{"compound": "Ta6CN2", "space_group": "P312, #149", "method": "r2SCAN", "bulk modulus [GPa]": 296}
{"compound": "LaRu3B2", "space_group": "P6/mmm", "method": "r2SCAN", "bulk modulus [GPa]": 222}
{"compound": "Na5LiCl4Br2", "space_group": "C2, #5", "method": "PBEsol", "bulk modulus [GPa]": 25}
{"compound": "ordered Cs0.25Rb0.75H", "space_group": "Pm-3m, #221", "method": "r2SCAN", "bulk modulus [GPa]": 11}
{"compound": "Zn2SiO4", "space_group": "Pbam, #55", "method": "PBEsol", "bulk modulus [GPa]": 186}
{"compound": "KInGa2", "space_group": "Fm-3m, #225", "method": "PBEsol", "bulk modulus [GPa]": 33}
{"compound": "Ge4STeSe2", "space_group": "Pm, #6", "method": "rVV10", "bulk modulus [GPa]": 28}
{"compound": "NaLiGe2Si2N6", "space_group": "Cm, #8", "method": "PBE", "bulk modulus [GPa]": 148}
{"compound": "InGaAl2O6", "space_group": "Cm", "method": "SevenNet-0 (machine-learned potential)", "bulk modulus [GPa]": 148}
{"compound": "AgCuAl3", "space_group": "P3m1", "method": "PET-MAD-S 1.6 (machine-learned potential)", "bulk modulus [GPa]": 97}
{"compound": "Sn2SiGe3N8", "space_group": "Pm, #6", "method": "PBEsol", "bulk modulus [GPa]": 122}
{"compound": "MnZnF2Cl2", "space_group": "Cmmm, #65", "method": "PET-OMat-S (machine-learned potential)", "bulk modulus [GPa]": 66}